DFT results

PBEsol + Boltzmann transport with a constant mean free path predicts that rock-salt ZrC in Fm-3m (r2SCAN structure) (remark: the same calculation in r2SCAN missed its lab check; the mean Hall coefficient's sign depends on the scattering that is assumed) has an ordinary weak-field Hall coefficient at 295 K (negative if electron-like) of -4.08 ×10⁻¹⁰ m³/C.
rev-vdW-DF2//r²SCAN+rVV10 predicts that the reaction OH(surface) + 1/2 F2(g) → F(surface) + 1/2 O2(g) + 1/2 H2(g) on rearranged form of amorphous InGaZnO4 with OH, after replacing 0.9 OH per nm² by F (1.16 nm² cell) (remark: not checked against measurements; one patch of a glass that a learned potential made) has a mean reaction energy (from zero up to this coverage) of -0.64 eV.
PBEsol ΔSCF on r²SCAN+rVV10 geometries gives an O atom (bonded to H and C, and to Ti of the surface) of intact adsorbed EtCOOH on bare C54-TiSi2(001) (coverage 0.64 per nm²) (remark: not checked against measurements; the thin slab distorts; the surface is metastable, as it has a lower form; a bond of the surface opens) a core-level O 1s binding-energy shift (relative to O bonded to H and C in gaseous EtCOOH, after adding the adsorbate-free surface's work function) of -2.32 eV.
r²SCAN+rVV10 gives a free-standing (011) film of 8 cation layers cut from polar orthorhombic (Pca21) HfO2 (polar axis c, 1×2 cell, with 3 × (OH⁻ added on the positive face and H⁺ added on the negative face) per 74 Å² cell) (remark: not checked against measurements; it may have no barrier to the lower form; only metastable) a mean bond length of O bound to 2 cations (at the polarization's negative face) of 2.02 Å, a mean Bader charge of O bound to 2 cations (at the polarization's negative face) of -1.32 e, a mean bond length of O bound to 3 cations (at the polarization's negative face) of 2.10 Å, a mean Bader charge of O bound to 3 cations (at the polarization's negative face) of -1.31 e, a mean bond length of OH bound to 1 cation (at the polarization's negative face) of 2.00 Å and a mean Bader charge of OH bound to 1 cation (at the polarization's negative face) of -0.67 e.
r²SCAN+rVV10 gives a free-standing (110) slab of polar orthorhombic (Pca21) ZrO2 with 8 cation layers (bare 2×1 slab, polar axis along c) (remark: not checked against measurements) a mean cation Bader charge in cation layer 1 (counted from the surface, mean of both faces) of 2.59 e, a mean cation Bader charge in cation layer 2 (counted from the surface, mean of both faces) of 2.67 e, a mean cation Bader charge in cation layer 3 (counted from the surface, mean of both faces) of 2.68 e and a mean cation Bader charge in cation layer 4 (counted from the surface, mean of both faces) of 2.68 e.
ωB97M-V/SMD//B3LYP-D4 predicts that the sixth transition state in the aqueous cleavage of the Si-N bond of Si(NH2)3-NH2 (a cluster model of silicon nitride) by water (helped by H2PO4⁻) (3 further explicit waters, etchant at 1 mol/L, associative path; at this point: Si-O breaks and H transfer) has a Si-N Wiberg bond order (bond to the leaving group) of 0.43, an intrinsic atomic orbital charge on the central Si of 1.73 e and an intrinsic atomic orbital charge on the leaving N of -0.75 e.
PBEsol on r²SCAN+rVV10 geometries gives zirconium substituting for gallium at the 180-degree domain wall on (21-30) in wurtzite GaN (IDB* with kinks 2.5 u.c. apart, migration step = shift of the existing kinks, q = +1, A_wall = 87 Å² per defect) (remark: not checked against measurements) a barrier for the same area of wall without the defect of 1.095 eV.
r²SCAN+rVV10 gives a ferroelectric Pca2_1 Hf0.5Zr0.5O2(001) film sandwiched between Ru(0001) electrodes under short-circuit conditions (8 cation planes thick, ordered alloy, hcp Ru strained to fit the film, abrupt single-domain model, polarization counted from cubic fluorite, polarized from bottom to top, with one O vacancy in the outermost layer at the bottom interface, one per 79 Å², neutral cell, planes counted from the interface that the polarization points away from) (remark: not checked against measurements; the electrode is strained by up to 5.9%) a mean cation Bader charge in cation plane 7 of 2.67 e and a mean cation Bader charge in cation plane 8 of 2.42 e.
r²SCAN-D4//ωB97X-D3(BJ) gives the gas-phase ligand exchange Al(C2H5)3 + BH3 → AlH(C2H5)2 + BH2CH2CH3 (remark: not checked against measurements) a reaction enthalpy at 298 K of -23.0 kJ/mol.
PBEsol ΔSCF on r²SCAN geometries predicts that the mean line of the regular N atoms inside the electrode in a stack of (010)-oriented monoclinic ZrO2 between two (001)-oriented TiN electrodes (remark: one small model of the interface; the stack has a lower, rebuilt form) has a core-level N 1s binding energy (from the Fermi level, calibrated to one measured line) of 397.26 eV.
rev-vdW-DF2 predicts that the reaction HCN* → CH* + N* on Ru(0001) precovered with 5.9 N per nm² (1.02 nm² cell) (remark: not checked against measurements) has a reaction energy (each species adsorbed separately) of -0.32 eV.
r²SCAN+rVV10 gives the reaction HBr(g) → HBr(surface, split or whole) on pristine rutile TiO2(110) after adsorption of 2.6 HBr/nm² (surface area of 1.15 nm² per cell) (remark: not checked against measurements; sensitive to the slab's thickness) a mean reaction energy (from zero up to this coverage) of -1.44 eV and a mean reaction energy (from 1.7 per nm² up to this coverage) of -1.21 eV.
r²SCAN+rVV10 gives Y–Ce co-doped polar o-phase ZrO2 (Pca2_1) with Y on 6.25% and Ce on 3.12% of cation sites, compensated by vacancies on 1.56% of O sites (unstressed, disorder represented by a single Zr29Y2CeO63 quasirandom cell) a mean Bader charge of Y of 2.25 e, a mean Bader charge of Zr of 2.69 e, a mean Bader charge of Ce of 2.37 e and a mean Bader charge of O of -1.35 e.
ωB97X-D3(BJ) predicts that gaseous Y(OH)2 (name: dihydroxoyttrium) has a Hirshfeld charge on the Y atom of 0.61 e, a Hirshfeld charge on each hydroxo ligand of -0.31 e, a Hirshfeld spin population on the Y atom of 0.97 and a Hirshfeld spin population on each hydroxo ligand of 0.01.
HSE06 on r²SCAN geometries predicts that an O atom (bonded to 3 In and 1 Zn at 2.02 to 2.35 Å) in a-In–Ga–Zn–O with cation ratio In:Ga:Zn = 2:2:1 (quenched sample no. 6, free of defects) (remark: such values missed their lab check; a learned potential made the glass) has a quadrupole coupling C_Q of ¹⁷O of -1.99 MHz.
r²SCAN+rVV10 in VASP predicts that Si(100)-(2×1) with one Cl on each dimer atom and adsorbed HI (coverage 0.85 × 10¹⁴ cm⁻², molecular state) (remark: not checked against measurements) has an adsorption energy (negative if bound) of -0.18 eV.
rev-vdW-DF2 gives one Pt atom on free-standing monolayer 1H-TaS2 with O in place of one S of the upper face (where it lands from below) a Bader charge of Pt of -0.26 e, a Hirshfeld moment of Pt of 0.00 μB, a net spin moment of 0 μB, a shortest Pt-S distance of 2.26 Å and a shortest Pt-Ta distance of 2.48 Å.
ωB97M-V//ωB97X-D3(BJ) predicts that the reaction C3F3⁺(g) → CF2C(g) + CF⁺(g) (parent molecule: trifluoropropargyl radical) (remark: not checked against measurements) has a dissociation energy at 0 K of 6.27 eV.
harmonic transition-state theory on rev-vdW-DF2 predicts that MoOCl2(a) → MoCl2(a) + O(a) on the Si-terminated (110) face of Mo3Si (remark: this method missed its lab check on barriers) has a log10 of the forward rate constant in s⁻¹ (200 °C) of 8.4, a log10 of the forward rate constant in s⁻¹ (300 °C) of 9.2, a log10 of the forward rate constant in s⁻¹ (400 °C) of 9.7 and a log10 of the backward rate constant in s⁻¹ (300 °C, per site at unit coverages) of 9.6.
binary-encounter-Bethe (BEB) theory on Hartree-Fock orbitals with an ωB97M-V threshold predicts that gaseous TiCl3(OSiMe3) (name: trichloro(trimethylsiloxo)titanium) (remark: not checked against measurements; Hartree-Fock's electronic state may differ from DFT's) has a total electron-impact ionization cross section at 12 eV of 0.271 Å², a total electron-impact ionization cross section at 15 eV of 1.97 Å², a total electron-impact ionization cross section at 20 eV of 7.72 Å², a total electron-impact ionization cross section at 30 eV of 15.8 Å², a total electron-impact ionization cross section at 50 eV of 22.6 Å² and a total electron-impact ionization cross section at 70 eV of 24.1 Å².
scalar-relativistic PBE0 gives an isolated pair of neutral Be and Zr atoms (lowest electronic state found, relative to the separate atoms) (remark: not checked against measurements) an interaction energy (0.1 Å apart) of 10961.6 eV, an interaction energy (0.125 Å apart) of 7562.8 eV, an interaction energy (0.15 Å apart) of 5463.8 eV, an interaction energy (0.2 Å apart) of 3173.1 eV, an interaction energy (0.25 Å apart) of 2055.4 eV and an interaction energy (0.3 Å apart) of 1416.4 eV.
B2GP-PLYP-D3(BJ)//ωB97X-D3(BJ) gives the gas-phase dissociation Ge(O)H2 → GeH2 + O (remark: not checked against measurements) a bond dissociation energy at 0 K of 4.62 eV.
B2GP-PLYP-D3(BJ)//ωB97X-D3(BJ) predicts that the loss of NH2 from Ta(NH2)2 to give Ta(NH2) in the gas phase (remark: not checked against measurements; spin-contaminated) has a bond dissociation energy at 0 K of 4.46 eV.
LDA predicts that polar orthorhombic (Pca21) HfO2 with Ca on 3.12% of the cation sites and compensating vacancies on 1.56% of the O sites (unstressed, one Hf31CaO63 special quasi-random structure, single-domain, long axis labelled 1, positive 3 along the polarization relative to the fluorite parent phase) (remark: not checked against measurements) has an elastic constant C11 of 412 GPa, an elastic constant C22 of 401 GPa, an elastic constant C33 of 395 GPa, an elastic constant C23 of 137 GPa, an elastic constant C13 of 135 GPa and an elastic constant C12 of 168 GPa.
r²SCAN predicts that an arsenic substitutional on nitrogen in c-BN (charge state +2) (remark: rough, as its electronic state depends on the k-points; the force constants are rough) has a stretching force constant between As and B (the 3 nearest B) of 21.8 eV/Å² and a stretching force constant between As and B (the 4th nearest B) of 6.6 eV/Å².
optB88-vdW//rev-vdW-DF2 predicts that the reaction MoI* → Mo* + I* on Mo/N-terminated β-Mo2N(001) (remark: this method puts whole depositions too far uphill) has a reaction energy (each species adsorbed separately) of -0.10 eV.
ωB97M-V//ωB97X-D3(BJ) predicts that gaseous Nb(NH2)2 (name: diamidoniobium) has a change in the cation's energy on relaxing from the neutral's geometry of -0.38 eV and a change in the anion's energy on relaxing from the neutral's geometry of -0.06 eV.
ωB97M-V without VV10//ωB97X-D3(BJ) predicts that gaseous IrH(CO) (name: carbonylhydridoiridium) (remark: not checked against measurements) has a mean static electronic polarizability of 8.45 Å³.
ωB97X-D3(BJ) gives the reactant complex of the gas-phase ligand exchange TaF5 + SiH2I2 → TaF4I + SiH2FI (singlet) a Ta-F distance (bond that the reaction breaks) of 1.90 Å, a Ta-F Mayer bond order (bond that the reaction breaks) of 0.94, a Si-I distance (bond that the reaction breaks) of 2.46 Å, a Si-I Mayer bond order (bond that the reaction breaks) of 1.00, a Ta-I distance (bond that the reaction forms) of 3.00 Å and a Ta-I Mayer bond order (bond that the reaction forms) of 0.35.
HSE06-D3(BJ)//r²SCAN+rVV10 gives the reaction H* + H* → H2(g) (recombinative desorption) at the two atoms of one dimer (Si-H and Ge-H) on otherwise uncovered Si0.75Ge0.25(001)-2×1, commensurate with the silicon lattice at −1.0% strain (A = 2.36 nm² per surface cell) (remark: r2SCAN+rVV10 missed its lab check on barriers; a higher saddle may lie on the way; one random arrangement of the alloy; other bonds change too; the surface rearranged as it relaxed) an activation barrier of 2.01 eV and a reverse barrier (from the adsorbed products) of 0.56 eV.
ωB97M-V/SMD//B3LYP-D4 with no outer waters gives aqueous [Fe(C5H5N)(H2O)5]³⁺ (octahedral, sextet, ligand bound by 1 ring N; ligand, in any protonation state: pyridine) a Wiberg bond order from Fe to the ligand's ring N of 0.32, a lowest Wiberg bond order from Fe to water of 0.23 and a highest Wiberg bond order from Fe to water of 0.26.
transition-state theory on r²SCAN+rVV10 predicts that the reaction P-O + H2O → P-OH + H-O of one molecule with one P-O bond in BPSG with an atomic ratio B:P:Si = 3:2:14 (modeled as Si28B6P4O75) (single site picked for low TS energy, d(P–O) = 1.58 Å, attacked P coordination 4 O, leaving O coordination 1 P + 1 Si, ∠P–O–Si = 131°) (remark: not checked against measurements; the glass is a bond-switching model; other bonds change too; may be several orders of magnitude too high; the highest of 3 saddles; the H passes by way of another atom; rough, as the saddle's unstable mode wasn't resolved; a higher saddle may lie on the way; no tunnelling or back reaction) has a log10 of the rate per bond in s⁻¹ (in equilibrium with the gas at 1 bar, 25 °C) of -8.2.